Fm-3m RbCl(100) on Fm-3m SrO(100) was studied in r²SCAN+rVV10, where its ideal work of separation (W_sep) equals 0.270 J/m2, its shortest interfacial contact distance equals 3.10 Å and its interface dipole equals -0.337 eV.
cerium (001) on a fluorite-structured thorium dioxide (110) substrate was studied in r²SCAN+rVV10 (remark: this method failed a lab check: a work of adhesion's change between two substrates), where its separation work equals 1.55 J/m2, its work of adhesion Wad (at most 2γ_metal) equals 1.55 J/m2 and its equilibrium wetting angle θeq equals 86.6 °.
Within r²SCAN, S3 Te1 Zn4 (I-42m, tetragonal) is found to have a calculated Eg of 2.12 eV.
Within r²SCAN+rVV10, the hexagonal cobalt (0001)/titanium digermanide (001) interface is found to have an ideal work of separation (W_sep) of 3.91 J/m2, a shortest interfacial contact distance of 2.33 Å and a contact potential across the interface of 1.11 eV.
the sodium antimonate–PbGe0.75Hf0.25O3 heterointerface (substrate: NdGaO3(001)) was studied in a dielectric-dependent hybrid + SOC, where its valence band offset Ev(NaSbO3) − Ev(PbHf0.25Ge0.75O3) equals -1.68 eV, its calculated bandgap of NaSbO3 equals 3.60 eV and its calculated bandgap of PbGe0.75Hf0.25O3 equals 3.13 eV.
Within r²SCAN+rVV10 with HSE06 band edges, P4/nmm LaOBr(001) on P63/mmc WSe2(0001) is found to have a valence band offset Ev(LaOBr) − Ev(WSe2) of -2.64 eV and a conduction band offset Ec(LaOBr) − Ec(WSe2) of 0.966 eV.
Within r²SCAN+rVV10, the V8N (100)/rhombohedral germanium telluride (11-20) interface is found to have a shortest interfacial contact distance of 2.47 Å and an interface dipole of 0.249 eV.
the cubic germanium telluride (100)/rhombohedral copper aluminum oxide (01-12) interface was studied in r²SCAN+rVV10, where its ideal work of separation (W_sep) equals 0.552 J/m2, its shortest interfacial contact distance equals 3.13 Å and its interface dipole equals -0.0959 eV.
Within HSE06 + SOC, the Ga0.625In0.375As–In0.3125Al0.6875As0.875P0.125 heterointerface (substrate: Ga0.625In0.375As(001)) is found to have a conduction band offset Ec(In0.3125Al0.6875As0.875P0.125) − Ec(In0.375Ga0.625As) of 0.755 eV, a valence band offset Ev(In0.375Ga0.625As) − Ev(In0.3125Al0.6875As0.875P0.125) of 0.377 eV, a calculated bandgap of Ga0.625In0.375As of 0.743 eV and a calculated bandgap of In0.3125Al0.6875As0.875P0.125 of 1.87 eV.
Within r²SCAN+rVV10, the rubidium fluoride (100)/bismuth oxyselenide (112) interface is found to have an ideal work of separation (W_sep) of 0.388 J/m2, a shortest interfacial contact distance of 2.35 Å and an interface dipole of -1.49 eV.
Within r²SCAN+rVV10, the magnesium chloride (0001)/gallium phosphate (0001) interface is found to have an ideal work of separation (W_sep) of 0.266 J/m2, a shortest interfacial contact distance of 2.58 Å and an interface dipole of -0.914 eV.
Within r²SCAN+rVV10, iridium (001) on an orthorhombic perovskite-structured calcium stannate (001) substrate (remark: this method failed a lab check: a work of adhesion's change between two substrates) is found to have a separation work of 2.28 J/m2, a work of adhesion Wad (at most 2γ_metal) of 2.28 J/m2 and an equilibrium wetting angle θeq of 111 °.
Bi1 In1 Mg2 O6 (R3, rhombohedral) was studied in r²SCAN, where its calculated Eg equals 1.74 eV.
CuPd (110) on a hafnium oxide (210) (polar orthorhombic hafnia type) substrate was studied in r²SCAN+rVV10 (remark: this method failed a lab check: a work of adhesion's change between two substrates), where its separation work equals 1.42 J/m2, its work of adhesion Wad (at most 2γ_metal) equals 1.42 J/m2 and its equilibrium wetting angle θeq equals 106 °.
Within r²SCAN, C3 Pa1 Y1 (P4/mmm, tetragonal) is found to have a mass density of 7.79 g/cc, an energy above the lowest-energy combination of other phases of 71 meV atom⁻¹, an E_coh per atom of 7.08 eV/atom and an electronic density of states at the Fermi level N(EF) of 0.55 per eV per atom.
a film of silver (100) on potassium fluoride (100) was studied in r²SCAN+rVV10 with HSE06 band edges (remark: this method failed a lab check: a barrier's change between two metals on one substrate), where its n-type barrier height equals 3.53 eV and its p-type barrier height equals 4.87 eV.
Within r²SCAN+rVV10, the ruthenium diantimonide (110)/gallium phosphide (110) interface is found to have an ideal work of separation (W_sep) of 0.790 J/m2, a shortest interfacial contact distance of 2.52 Å and an interface dipole of -0.383 eV.
the gold (100)/niobium carbide (100) interface was studied in r²SCAN+rVV10, where its ideal work of separation (W_sep) equals 1.78 J/m2, its shortest interfacial contact distance equals 2.24 Å and its contact potential across the interface equals 1.42 eV.
the lithium bromide (100)/InGaP2 (112) [zincblende (110)] interface, lattice match 3 was studied in r²SCAN+rVV10, where its ideal work of separation (W_sep) equals 0.212 J/m2, its shortest interfacial contact distance equals 2.79 Å and its interface dipole equals -0.555 eV.
the potassium magnesium fluoride (110)/yttrium dititanate (110) interface was studied in r²SCAN+rVV10, where its ideal work of separation (W_sep) equals 0.868 J/m2, its shortest interfacial contact distance equals 2.01 Å and its interface dipole equals 0.663 eV.
Be1 P2 Zn2 (P4_2/nmc, tetragonal) was studied in an optimally tuned hybrid (PBE-based), where its tuned short-range Fock exchange fraction α equals 24.7 % and its spread Ω of the Wannier function used in the optimal tuning equals 2.90 Å².
Cd1 Mg6 O8 Zn1 (P4/mmm, tetragonal) was studied in r²SCAN, where its incompressibility equals 165 GPa.
Within r²SCAN+rVV10, the TcP3 (100)/BiGaO3 (001) interface is found to have an ideal work of separation (W_sep) of 1.39 J/m2, a shortest interfacial contact distance of 1.56 Å and an interface dipole of 0.205 eV.
Within r²SCAN+rVV10 with HSE06 band edges, aluminum (111) on a rock salt-structured magnesium oxide (110) substrate is found to have an n-type barrier height of 2.19 eV.